First-principles data

Formula, Case, Method, Remark, "Cation interlayer relaxation Δd_7,8 vs. bulk (counted from the P+ surface) [%]"
a free-standing (100) film of 8 cation layers cut from polar orthorhombic (Pca21) Hf0.5Zr0.5O2, "polar axis c, Hf and Zr in alternate planes, bare", r2SCAN+rVV10, this method missed its lab check, 1.5